β-Si3N4(0001) with 6.0 OH and 6.0 NH per nm², etch step (*N)2(*NH)SiF + HF(g) + HF(g) → (*N)(*NH)SiF2 + *NH + HF(g) (HF breaking the Si-N back bond (to *N), with a second HF as the proton's relay), 1.50 nm² cell
functional: transition-state theory on HSE06-D3(BJ)//r2SCAN+rVV10 with a ωB97M-V cluster correction
remark: r2SCAN+rVV10 missed its lab check on barriers; the surface is metastable, as it has a lower form
common logarithm of the rate coefficient in s⁻¹ for crossing the barrier from the adsorbed state at 25 °C: -6.7
common logarithm of the rate coefficient in s⁻¹ for crossing the barrier from the adsorbed state at 250 °C: 1.3
common logarithm of the rate coefficient in s⁻¹ for crossing the barrier from the adsorbed state at 600 °C: 5.5

perovskite CaTiO3 with 1 V_Ti + 2 V_O per 8 f.u., relaxed to zero stress, lowest-energy configuration sampled, SG P1
functional: PBEsol
remark: not checked against measurements
calculated band-gap energy: 2.18 eV

In2O3 in the amorphous state, O atom (neighbours In at 2.16 Å (which has 5 O), In at 2.20 Å (5 O), In at 2.22 Å (5 O), In at 2.28 Å (6 O); 2.6 Å from the defect) at an O vacancy (charge +2; the missing O was bonded to 3 In; nearest metals In at 2.2 Å, In at 2.6 Å, In at 2.7 Å, In at 3.4 Å and In at 3.7 Å), spectral broadening 1 eV, measured ZnO peak used as the energy calibration standard
functional: r2SCAN with half a core hole
remark: not checked against measurements; a learned potential made the glass; includes a lasting rearrangement of the glass
O K-edge σ_abs at peak 1 of 3: 1.35 Mb
O K-edge XANES peak height (absolute cross section, 2nd of 3 peaks): 0.66 Mb
O K-edge NEXAFS cross section at the 3rd of 3 maxima: 0.78 Mb

the gas-phase dissociation WSF⁻ → WS⁻ + F
functional: ωB97M-V//ωB97X-D3(BJ)
remark: not checked against measurements; includes a large, rough spin-orbit shift; a ground state's spin is unsure
0 K dissociation energy: 6.50 eV

partially F-substituted Si(100)-(2×1) with one OH and one H per dimer and all OH on the same side of the row, 0.8 OH nm⁻² exchanged for F, removal of one surface atom as SiF(g), cell area 1.18 nm²
functional: rev-vdW-DF2//r2SCAN+rVV10
remark: not checked against measurements; an upper bound
removal energy at the easiest site found, with any ligands taken from the surface: 5.76 eV

dissociation of adsorbed RhCl(CO)2 into adsorbed Rh(CO)2 and Cl on H-precovered Rh(111) (6.0 H atoms per nm²), A = 1.01 nm²
functional: harmonic transition-state theory on optB88-vdW//rev-vdW-DF2
remark: the same calculation in rev-vdW-DF2 missed its lab check on clean surfaces' barriers; may be too fast, as any rise to the separated fragments isn't counted
log10 of the forward rate coefficient in s⁻¹ at 200 °C: 11.4
log10 of the forward rate coefficient in s⁻¹ at 300 °C: 11.5
log10 of the forward rate coefficient in s⁻¹ at 400 °C: 11.6
log10(sr) at 300 °C, with sr the reactive sticking coefficient without blocking by the layer: 0.0

gas-phase reaction AlBrI2 → AlI2 + Br
functional: CCSD(T)//PBE0-D3(BJ)
remark: not checked against measurements
molar enthalpy of reaction at 298 K: 401.1 kJ mol⁻¹

rutile cell of 8 TiO2 formula units with substitution of 1 Al for Ti and 1 F for O, most stable structure found, monoclinic Cm, (110) film epitaxially constrained to IrO2, axes referred to ideal rutile with a ≤ b
functional: r2SCAN+rVV10
remark: not checked against measurements
a-axis length: 4.472 Å
lattice constant b: 4.472 Å
lattice parameter c: 3.161 Å
V/f.u.: 31.60 Å3
largest departure of a unit-cell angle from 90°: 0.8 degrees

GeSi3 [No. 115], substitutional tungsten impurity at the germanium site, alloy with ordered site occupancies
functional: r2SCAN
remark: the spin is unsure
number of unpaired electrons (q = 0): 2
number of unpaired electrons (q = -1): 1
W site-projected magnetic moment inside the PAW augmentation sphere, defect charge 0: 1.51 μ_B
W site-projected magnetic moment inside the PAW augmentation sphere, defect charge -1: 0.83 μ_B

monoclinic gallia, native oxygen interstitial complexed with a substitutional germanium impurity at the gallium site, minimum-energy configuration at every charge state
functional: HSE06
remark: it may have changed its form; not checked against measurements
formation enthalpy change of the defect in charge state -1 with -2% equibiaxial strain in the (001) plane, Fermi energy at the valence-band edge: 146 meV

InGaZnO4 (amorphous, quench rate = 3 K/ps), Zn atom (bonded to 4 O; 3.76 Å from the defect) at interstitial H (charge +1; as a hydroxyl; nearest metals Zn at 2.4 Å, Zn at 2.5 Å, In at 2.7 Å, Ga at 2.7 Å and Zn at 2.8 Å)
functional: LAK on r2SCAN geometries
remark: such values missed their lab check; a learned potential made the glass; includes a lasting rearrangement of the glass
QCC C_Q for Zn-67: -9.9 MHz

4H-SiC [P63mc], Si on C's site next to interstitial O, 4H polytype, charge +2, C1 symmetry, local vibrational mode: the highest of 5, mostly of atoms other than the defect's O and Si, in a phonon gap
functional: r2SCAN
remark: its lab check passed, but had no case like this
harmonic vibrational wavenumber: 721 1/cm
harmonic wavenumber for ²⁸Si → ³⁰Si isotopic substitution at the Si atom of the defect: 719 1/cm
harmonic wavenumber for ¹²C → ¹³C isotopic substitution at a site 2.32 Å from the Si atom of the defect: 714 1/cm

reaction GeHF2Cl(g) + e⁻ → GeHF2⁺(g) + Cl(g) + 2e⁻
functional: r2SCAN-D4//ωB97X-D3(BJ)
remark: not checked against measurements
thermodynamic threshold (T = 0 K): 13.15 eV

*CH3O → *CH3 + *O on the Si/Ti-terminated Ti5Si3(0001) facet
functional: r2SCAN+rVV10//rev-vdW-DF2
remark: not checked against measurements; run without spin, with rev-vdW-DF2's change with spin added; the program warned about an electronic state; an adsorbed atom has sunk below the surface
reaction energy for separately adsorbed reactants and products: -2.89 eV

the aqueous cleavage of the Si-N bond of Si(NH2)3-N(SiH3)2 (a cluster model of silicon nitride) by two HF, 3 further explicit waters, etchant at 1 mol/L, its parts already together, associative path
functional: LC-ωPBE-D3(BJ)/SMD//B3LYP-D4
remark: this method missed its lab check
relative Gibbs energy of intermediate 3 (adduct, 25 °C, separated reactants = 0): -99.0 kJ mol⁻¹
G(TS4) − G(separated reactants) at 25 °C (TS4 involving 2 H transfers): -23.4 kJ mol⁻¹
free energy ΔG of the fourth reaction intermediate referenced to infinitely separated reactants (adduct, 25 °C): -33.2 kJ mol⁻¹
ΔG of TS5 (Si–N cleavage) vs. separated reactants at 25 °C: -23.8 kJ mol⁻¹
free energy of the product complex with respect to the isolated reactants at 25 °C: -107.3 kJ mol⁻¹

monoclinic ZrO2 (P21/c) alloyed with In and Nb at 3.12% and 3.12% of the metal sites, respectively, cell and ions relaxed to zero stress, single Zr30InNbO64 SQS cell
functional: r2SCAN
remark: not checked against measurements
energy relative to the polar o-phase (Pca2_1): -47.4 meV per formula unit

tungsten in place of an nickel atom in amorphous Ni60Nb40, site-averaged
functional: RPBE on r2SCAN geometries
remark: not checked against measurements; a learned potential made the glass; only 1 site gave a value; sites were chosen for an easy hop of the host's atom
E_bind to an adjacent Ni vacancy (> 0 for attraction): -0.07 eV
migration energy for exchange with a neighbouring Ni vacancy: 0.10 eV

amorphous In-Zn oxide (In:Zn = 1:2), Zn atom (bonded to 4 O; 2.79 Å from the defect) at interstitial H (charge -1; as H on metal; nearest metals Zn at 1.6 Å, In at 1.9 Å, Zn at 2.7 Å, Zn at 2.8 Å and Zn at 2.8 Å)
functional: HSE06 on r2SCAN geometries
remark: such values missed their lab check; a learned potential made the glass; the structure isn't a minimum in HSE06; usually not the lowest form at this charge
QCC C_Q for Zn-67: -18.8 MHz

wurtzite AlN with Mg on 12.5% of the cation sites and Sn on 12.5% of the cation sites, stress-free, one quasi-random Al36Mg6Sn6N48 cell
functional: PBEsol
remark: the same calculation in r2SCAN+rVV10 missed its lab check
high-frequency dielectric constant perpendicular to the c axis: 5.01
high-frequency relative permittivity ε∞ along c: 5.33

Ir6 adsorbed on NH2-terminated α-cristobalite SiO2(101) with 4.9 groups per nm², putative global minimum, unreacted with the surface
functional: rev-vdW-DF2
remark: the same calculation in r2SCAN+rVV10 missed its lab check; may include a change of the surface itself; rests on an intact structure that is metastable against reacting with the surface; the program warned about an electronic state; the surface is metastable, as it has a lower form
binding energy of one atom to the rest of the adsorbed cluster, relative to an isolated adatom (positive if bound): 2.64 eV
reaction energy for dissociation into adsorbed fragments of 4 and 2 atoms: 3.62 eV

non-crystalline In–Ga–Zn oxide with [In]:[Ga]:[Zn] = 3:1:1, O atom (neighbours In at 2.09 Å (which has 6 O), In at 2.14 Å (6 O), In at 2.18 Å (6 O), In at 2.48 Å (5 O)), melt-quench model no. 4, without defects, 1 eV smearing, energy calibration from the experimental ZnO peak position
functional: r2SCAN with half a core hole
remark: such values missed their lab check; a learned potential made the glass
rising-edge energy at 0.25 Mb in the O K-edge absorption spectrum: 531.19 eV
O K-edge absorption centroid position in the 528–548 eV window: 538.39 eV
O K-edge XANES peak energy (peak 1 of 2): 533.8 eV
absorption peak position E_peak at the O K edge (peak 2 of 2): 537.8 eV

Mo(110), with half a layer of O in threefold hollows (2×1), F atom (bonded to 3 Mo of the surface) of adsorbed atomic F, coverage 0.89 per nm²
functional: r2SCAN ΔSCF on r2SCAN+rVV10 geometries
remark: its lab check passed, but had no case like this
F 1s XPS peak position on a Fermi-referenced binding-energy scale calibrated with one measured line: 684.35 eV

TiAl (titanium aluminide) [No. 123], hydrogen diffusing interstitially, highest TS for 2D diffusion in the (001) plane, H coordination: 1 Al + 2 Ti
functional: r2SCAN
remark: run without spin, though r2SCAN would give the crystal moments; rough, from a coarse k-mesh
trace of the relaxation volume tensor: 3.7 Å3

SiGe (F-43m) with a substitutional thallium concentration of 1.5×10²¹ cm⁻³ (6.25% of the germanium sublattice), ordered alloy, periodically repeated neutral dopants, lattice constants fixed at the undoped r2SCAN values, no SOC
functional: LAK on r2SCAN geometries
remark: not checked against measurements
free-hole density normalized to the dopant density (p/N_dop): 1